First-principles data

PBEsol on r2SCAN geometries run on a-Al2O3 with W(110) top and bottom electrodes, mean line of the regular O atoms 3 to 5.5 Å from the metal in the amorphous Al2O3 in a stack (remark: one small model of the interface; the stack has a lower, rebuilt form) finished: standard deviation over atoms of the initial-state O 1s shift = 0.39 eV
HSE06 on r2SCAN geometries run on cubic SiC (3C, F-43m) doped with 7.6×10²⁰ cm⁻³ Bi (1.56% of the C sites), periodic dopants in the neutral charge state, lattice vectors of the r2SCAN-relaxed undoped host, spin-orbit effects omitted (remark: not checked against measurements) finished: number of free electrons per dopant = 1, calculated band gap of the undoped host = 2.223 eV
r2SCAN-D4//ωB97X-D3(BJ) run on CO⁺ + Rh(SiH3) + 2e⁻ fragmentation channel of gas-phase Rh(SiH3)(CO) under electron impact (remark: not checked against measurements) finished: thermochemical threshold energy at 0 K = 16.36 eV
ωB97M-V//PBE0-D3(BJ) run on gas-phase reaction InH3 + H2O → InH2(OH) + H2 (remark: not checked against measurements; the barrier from the reactants' complex may be much higher) finished: activation enthalpy at 298 K (one step, from separated reactants) = 50.3 kJ/mol, Gibbs energy of activation at 298 K and 1 bar (one step, from separated reactants) = 88 kJ/mol, Gibbs energy of activation at 500 K and 1 bar (one step, from separated reactants) = 114 kJ/mol, Gibbs energy of activation at 700 K and 1 bar (one step, from separated reactants) = 139 kJ/mol